First-principles data

Within HSE06 on r²SCAN geometries, an H atom (neighbours Ga at 1.55 Å (which has 3 O); nearest O at 2.60 and 2.66 Å) at an O vacancy holding one H (charge -1; as H on metal; the missing O was bonded to 1 Ga and 2 Zn; nearest metals Ga at 1.6 Å, Zn at 2.4 Å, Zn at 2.8 Å, Zn at 3.3 Å and Ga at 3.3 Å) in a-InGaZnO4 at a low density of 5.53 g/cm³ (remark: such values missed their lab check, which had only other elements; a learned potential made the glass; metals trap two of the electrons, and in HSE06 such forms are almost never as stable as charge +1) is found to have a quadrupolar coupling C_Q(²H) of 0.078 MHz and a quadrupolar asymmetry parameter η_Q of 0.09.